DFT results

Crystal & Space group & System & Functional & Remark & Energy relative to the I4mm order [meV/atom] \\
\hline
Nb$_{3}$VCr$_{2}$Co$_{2}$ & Cmcm & - & HSE12s & doubtful: it includes the strain energy of another functional's geometry & -30.16 \\
PdRh$_{3}$Ni$_{4}$As$_{2}$P$_{2}$ & Amm2 & - & SevenNet-l3i5 (machine-learned potential) & - & -8.151 \\
BaSrHfS$_{4}$ & Cmcm & - & DFT-r2SCAN & - & 0.848 \\
VWMoPd & P4/nmm & - & DFT-HSE06 & doubtful: it includes the strain energy of another functional's geometry & 48.57 \\
Pt2CoPdNi4Si4 & Amm2 & - & PET-OMAD-S (machine-learned potential) & - & -5.342 \\
Nb$_{4}$Ru$_{4}$CN$_{3}$ & P$\bar{1}$ & - & rMS-RPBEl & doubtful: it includes the strain energy of another functional's geometry & -6.569 \\
Ti$_{3}$VMo$_{4}$Pd$_{4}$ & P$\bar{1}$ & - & HSE12s & doubtful: it includes the strain energy of another functional's geometry & -3.896 \\
Hf3ScGe4Sb4 & Amm2 & - & PET-OMat-S (machine-learned potential) & - & 1.277 \\
W2IrRh3Al2 & Cmmm & - & optB88-vdW & doubtful: it includes the strain energy of another functional's geometry & -0.202 \\
ordered KCaAs$_{0.25}$P$_{0.75}$ & P$\bar{1}$ & - & PBEsol+D3 & doubtful: it includes the strain energy of another functional's geometry & -0.094 \\
NbMoCo & Cm & ordered variant in Cm & DFT-HSE06 & doubtful: it includes the strain energy of another functional's geometry & 121.8 \\
Nb3MoAl4 & Pmm2 & - & DFT-HSE06 & doubtful: it includes the strain energy of another functional's geometry & -4.034 \\